Task: estimate the MACE-MPA-0+D3(BJ) (machine-learned potential) result for Sc₃GaAl₄N₈ in #8 (remark: without LO-TO splitting).
Answer: ω_max(Γ) 746 cm⁻¹